First-principles data

compound	space group	system	functional	remark	result	experiment
Au3Hg	Pm-3m	-	r²SCAN, from the Fermi surface	-	average plasma frequency ωp 8.30 eV	-
Mn3Sb	P6_3/mmc	-	r2SCAN	-	theoretical density 7.20 g/cm³; decomposition energy (negative if stable) 101 meV/atom; cohesive energy 3.09 eV/atom; density of states at the Fermi level 0.69 per eV per atom	-
Ti2MoC2N	R-3m	-	r2SCAN	-	elastic shear modulus 214 GPa; Young's modulus E 522 GPa	-
Re5RuB12	P-62m	-	r2SCAN	-	V/N 9.0 A^3/atom	-
AlVWO6	Pbcn	-	r²SCAN+U	-	V/N 10.0 A^3/atom	-
Al2SnSb2	Pnma	-	HSE06+D3	-	computed minimum direct energy gap 1.27 eV; bandgap calculated with spin–orbit coupling (SOC) 0.97 eV; theoretical density 4.73 g/cm³; decomposition energy (negative if stable) 39 meV/atom	-
(010) Ag2NOF7 surface	P1	-	r²SCAN+rVV10	may be polar	specific surface energy 0.26 J/m^2	-
LuCu4Sc3O4Se4	P4mm	-	r2SCAN	-	net spin moment 0.00 μ_B/atom	-
Be2SnP2Se	I-4m2	-	HSE06 with spin-orbit coupling where it matters, at 300 K	-	conduction-band DOS effective mass from HSE06 1.13 m₀	-
SiC	P6cc	-	r2SCAN	-	heat of formation -0.03 eV/atom	SiC (cubic, beta, F-43m): formation enthalpy -65.3 kJ/mol, or -0.338 eV/atom (298.15 K)
Sc2GaC	P63/mmc	-	r2SCAN	-	theoretical density 4.13 g/cm³; cohesive energy 5.25 eV/atom; density of states at the Fermi level 0.563 per eV per atom	-
HfTaN2	R-3m	-	r2SCAN	-	theoretical density 14.53 g/cm³; decomposition energy (negative if stable) 197 meV/atom; cohesive energy 7.42 eV/atom; density of states at the Fermi level 0.32 per eV per atom	-
PaOs2	Fd-3m	-	r2SCAN	-	theoretical density 18.87 g/cm³; density of states at the Fermi level 1.902 per eV per atom	-
Mg4Ti2Ta3N9	C2/m	-	r2SCAN	-	photon-energy span of the optically clear window above the lowest-lying plasmon mode 0.00 eV; width of the photon-energy interval showing hyperbolic behaviour 0.13 eV; chroma C* 31; lightness index L* 47; a* (+ red, − green) 28; b* -13	-
LaNb3O6	P-62m	temperature: 300	Boltzmann equation in PET-MAD, on a structure that the potential relaxed and DFT didn't	-	relative coherence contribution to the lattice thermal conductivity at 300 K (BTE, machine-learned potential) 0.70 %; four-phonon scattering fraction for heat-carrying phonons at 300 K (BTE, MLIP) 2.8 %; phonon mean free path at 50% cumulative lattice thermal conductivity at 300 K (BTE, machine-learning potential) 42.0 nm; lattice contribution to the a-axis thermal conductivity at 300 K (MLFF + BTE) 31.37 W/m-K; BTE-calculated LTC along the b axis at 300 K using a machine-learning force field (MLFF) 31.37 W/m-K; MLIP-based BTE lattice thermal conductivity along c at 300 K 11.58 W/m-K	-
SrTe3O8	P4_2/m	gap: G0W0	the Bethe-Salpeter equation (on r²SCAN's bands)	-	BSE binding energy of the lowest singlet exciton 0.435 eV; splitting between the lowest singlet and the lowest bright exciton 195 meV; offset above S1 of the lowest singlet exciton that is not optically dark 195 meV; total oscillator strength per unit volume of the lowest-energy bright exciton 2.70 per nm³; oscillator strength f of the lowest-energy bright exciton, maximized over light polarization 8.1 per nm³; exciton singlet–triplet splitting 155.9 meV	-
Mn2BiTe	P-6m2	-	r2SCAN	-	V/N 24.6 A^3/atom	-
Zn2HfTiN4	Pc	-	r2SCAN	-	theoretical density 7.54 g/cm³; decomposition energy (negative if stable) 29 meV/atom; cohesive energy 5.23 eV/atom	-
Cs7Lu3Ga4HfO16	P-4	-	r²SCANh	without LO-TO splitting	highest optical phonon frequency at Γ 883 1/cm	-
TlLa2VW2O12	C2/c	temperature: 300	Boltzmann equation in PET-MAD, on a structure that the potential relaxed and DFT didn't	-	average phonon thermal conductivity at 300 K from Boltzmann transport with an ML potential 0.77 W/m-K; lattice contribution to the thermal conductivity at 300 K, maximum over all directions (Boltzmann transport, machine-learnt potential) 0.87 W/m-K; lattice thermal conductivity along the least conductive direction at 300 K (BTE, machine-learned potential) 0.72 W/m-K; max/min LTC anisotropy at 300 K (MLIP-BTE) 1.21; average isotopically pure lattice thermal conductivity at 300 K (BTE, machine-learning potential) 0.77 W/m-K; phonon ⟨Γ/ω⟩ at 300 K (MLIP, BTE) 6.66 %	-
SiBAs	Imm2	-	r2SCAN	-	heat of formation 0.00 eV/atom	-
TlBiS4	P4/nbm	temperature: 900, bands: hse06, carriers: electrons, doping: 19	AMSET without the carriers' screening of phonons (r²SCAN's bands fitted to HSE06's, with spin-orbit coupling)	-	μe (AMSET, 900 K) 14 cm2/V·s; electron drift mobility along the second-best axis at T = 900 K from AMSET 17 cm2/V·s; ratio of POP to total scattering rate for electrons in the pristine crystal at T = 900 K 97 %; polar optical phonon scattering rate of electrons in the pure crystal at 900 K 275.0 per ps; AMSET-calculated mobility at 900 K for an electron concentration of 10¹⁹ cm⁻³ 14 cm2/V·s; AMSET n-type conductivity at 900 K for n = 10¹⁹ cm⁻³ 29 S/cm	-
AgAs6	R-3	-	r2SCAN	-	elastic shear modulus 19 GPa; Young's modulus E 46 GPa	-
Li2HfPt2Au	P4/mmm	temperature: 300	self-consistent phonons (a learned potential corrected by r²SCAN, on DFT's structure as the potential relaxed it when warm)	-	minimum static SCPH frequency in the supercell at 300 K with a machine-learned potential corrected to r2SCAN 24 1/cm; lowest static phonon frequency among unit-cell-doubling modes at 300 K from SCPH using an r²SCAN-corrected interatomic potential 24 1/cm; lowest static optical phonon frequency at Γ (SCPH, r²SCAN-corrected potential, 300 K) 61 1/cm; degree of anharmonicity at 300 K with zero-point vibrations included (SCPH, ML potential corrected to r2SCAN) 0.22; equilibrium volume at 300 K (SCPH, r2SCAN-corrected MLIP) 15.80 A^3/atom; vibrational free energy at 300 K from SCPH with an r2SCAN-corrected potential -27.0 meV/atom	-
CaLaAgS3	Pnma	-	r2SCAN	-	theoretical density 4.63 g/cm³; decomposition energy (negative if stable) 61 meV/atom; cohesive energy 4.81 eV/atom	-
Sc20Zr7N26	R-3m	-	r2SCAN	-	decomposition energy (negative if stable) 12 meV/atom; density of states at the Fermi level 0.16 per eV per atom	-
(20-1) Sr2CaGe2N2 surface	P2_1/m	-	r2SCAN	-	specific surface energy 0.76 J/m^2	-
Ni2In2O7	Fd-3m	temperature: 900, bands: hse06, carriers: electrons, doping: 19	AMSET without the carriers' screening of phonons (r²SCAN's bands fitted to HSE06's, with spin-orbit coupling)	-	AMSET-predicted Seebeck coefficient α at 900 K for 10¹⁹ cm⁻³ electron doping -689 μV K⁻¹; AMSET power factor at 900 K and optimal electron doping 14.2 μW/(cm K²); maximum n-type power factor along the best axis at 900 K (AMSET) 14.2 μW/(cm K²); n-type power factor anisotropy at 900 K (AMSET, best-axis peak over worst-axis value at the same doping) 1.0; maximum n-type thermoelectric figure of merit at 900 K for an assumed κL 0.99	-
Sr3Zr2Ti(BO3)6	P-1	-	HSE06, on the structure from r²SCAN	-	ε∞ (HSE06) 3.21	-
Cs4Pb3Sn	P-43n	temperature: 300	Boltzmann equation in r²SCAN	-	average lattice thermal conductivity at 300 K (r2SCAN) 0.19 W/m-K; lowest principal lattice thermal conductivity at 300 K from the phonon Boltzmann equation with r2SCAN force constants 0.19 W/m-K; ratio of κL in the most conductive direction to that in the least conductive at 300 K (Boltzmann transport, r²SCAN) 1.00; average phonon broadening relative to mode frequency at 300 K from the BTE with the r2SCAN functional 6.10 %; fractional contribution of intermode tunnelling to κph at T = 300 K from the phonon Boltzmann equation in r2SCAN 41.00 %	-
(100) FeSbO3 surface	Cmc2_1	-	r²SCAN+U	-	specific surface energy 0.73 J/m^2	-
LiAuIn2	Fm-3m	-	r²SCAN+rVV10	-	V/N 19.1 A^3/atom	-